r2SCAN meta-GGA gives an O atom (bonded to 2 In, 1 Ga and 1 Zn at 1.83 to 2.37 Å) in amorphous In-Ga-Zn oxide (In:Ga:Zn = 3:2:1) (defect-free, quenched sample 8) (remark: such values missed their lab check; a learned potential made the glass) a ¹⁷O quadrupole coupling C_Q (eQV_zz/h) of 3.53 MHz and an electric field gradient asymmetry parameter of 0.39.